DFT results

* Pb2Zn5S4Se3 in R3m: r2SCAN effective mass of electrons 0.92 m0
* 2H delafossite YCuO2, under biaxial strain of -1.5% in the (0001) plane: r2SCAN effective mass of electrons 0.73 m0
* rhombohedral Ba2AuP in R3m: PBEsol effective mass of electrons 0.39 m0
* monoclinic C6HCl2N3O6 in C2: r2SCAN+D3(BJ) (remark: doubtful) effective mass of electrons 7.22 m0
* tetragonal NaAlSe2 in I-42d, uniaxial strain ε = -1.6% along [110]: PBEsol effective mass of electrons 0.21 m0
* monoclinic ordered MoS0.25Se0.75Te in Cm, [010]–[100] shear strain: +1.2%: r2SCAN+rVV10 effective mass of electrons 0.63 m0
* trigonal Ge3Cl2Br4 in P-3m1, under biaxial strain of +2.4% in the (0001) plane: rev-vdW-DF2 effective mass of electrons 0.48 m0
* Cu4Sc4Se7S in Imm2, on the lattice of Cu4In4Se7S: WC (remark: doubtful) effective mass of electrons 1.20 m0
* orthorhombic AgAlS2 in Pna21, uniaxial strain ε = +1.5% along [001]: optB88-vdW effective mass of electrons 0.22 m0
* tetragonal KLiMoO4 in I-4: PBEsol (remark: doubtful) effective mass of electrons 3.44 m0
* monoclinic benzene (C6H6), (001) biaxial strain, ε∥ = +3%, ε⊥ = 0: mTASK (remark: doubtful) effective mass of electrons 2.51 m0
* orthorhombic Al4CO4 in Cmc21: r2SCAN+D4 effective mass of electrons 0.40 m0
* monoclinic MgGaAlS3Se in Cc: SOGGA effective mass of electrons 0.23 m0
* AuRhO2 in R-3m, +5.4% shear strain between [1-100] and [0001]: PBEsol (remark: doubtful: the gap is so narrow that the bands may be inverted) effective mass of electrons 0.50 m0
* tetragonal AgHgPS4 in I-4: HSE06 effective mass of electrons 0.27 m0
* cubic AlN in F-43m, 12 GPa: PBEsol effective mass of electrons 0.36 m0
* monoclinic C5H4Br2OS2 in C2/c: HLE16 effective mass of electrons 2.73 m0
* tetragonal Rb2TaSBr5 in I4mm, same cell size and shape as Cs2TaSBr5: EV93 (remark: doubtful) effective mass of electrons 1.76 m0
* Rb2CaMgSb2 in P-4m2: vdW-DF3-opt2 effective mass of electrons 0.15 m0
* rhombohedral TlYbO2 in R-3m: HSE06 effective mass of electrons 0.48 m0
* trigonal ordered Hf0.75Zr0.25S1.25Se0.75 in P3m1: r2SCAN effective mass of electrons 0.49 m0
* monoclinic C3BrN in P21/m: rev-vdW-DF2 effective mass of electrons 0.99 m0
* PbCdSe2 in P3m1, at 8 GPa: r2SCAN (remark: doubtful) effective mass of electrons 0.76 m0
* tetragonal CaInAlSe4 in I-4, under biaxial strain of +1% in the (100) plane: r2SCAN effective mass of electrons 0.33 m0